Simulation summary

At the HSE06 hybrid DFT level, As_{Sb} (q = 0) in InGa₃As₂Sb₂ in Cmm2 (32-atom cell, chemical potentials of the pure elements) (remark: doubtful: it includes the strain energy of another functional's geometry) shows a formation energy of -0.42 eV.
At the optB88-vdW level, In_{Zr} (15-fold site) in D88 Zr₅Si₃ (1 of 20 replaced) (remark: doubtful: it includes the strain energy of another functional's geometry) shows a substitutional energy of 1.90 eV.
According to HSE06 hybrid DFT, Li₃PSO₃ in Cm has a hole effective mass (harmonic mean over directions) of 2.061 m_0.
At the GGA-PBEsol level, the (110) surface of BaSrAl2 in Cmcm (8.8 Å film) shows a work function Φ of 2.76 eV.
According to r2SCAN meta-GGA, the (101̄0) surface of YAuSi in P6̄2m (12.0 Å thick) has a work function Φ of 2.87 eV.
At the r2SCAN+SOC level, Ti₆Pt₇Al₁₆ in Fm3̄m shows a near-Fermi-level density of states (DOS, window half-width ≈ 0.4 eV) of 0.286 states/eV per atom.
According to GGA-PBEsol, Ni_{Ru} in Mg₃Ru₂Ga₃ in P6̄2m (1 of 6 replaced) has a near-Fermi-level density of states (DOS, window half-width ≈ 0.4 eV) of 0.483 states/eV per atom.
At the LAK level, WCoPt₂ in Cmcm (remark: doubtful: it includes the strain energy of another functional's geometry) shows a formation energy per atom of -0.12 eV/atom.
According to MS-PBEl, V_{C} (q = 0) in Zr₄CO in Pnc2 (24 atoms per supercell) has a near-Fermi-level density of states (DOS, window half-width ≈ 0.4 eV) of 0.700 states/eV per atom.
At the WC level, Ba_{Sr} (site 2 of 2) in Sr₂ZnAl₃ in Cm (1 of 8 replaced) shows a near-Fermi-level density of states (DOS, window half-width ≈ 0.4 eV) of 0.465 states/eV per atom.
At the optPBE-vdW level, La₈As₃PSe₄ in C2 (remark: doubtful: it includes the strain energy of another functional's geometry) shows a mixing energy relative to La₂AsSe and La₂PSe in the C2/c structure of 0.624 meV atom⁻¹.
According to r2SCAN meta-GGA, the (110) surface of TiPt₂Al in P4/mmm (6.0 Å thick) has an average distance from each atom to its closest neighbor of 2.614 Å, a vertical distance between the film's topmost and bottommost nuclei of 4.372 Å and a shortest interatomic distance of 2.528 Å.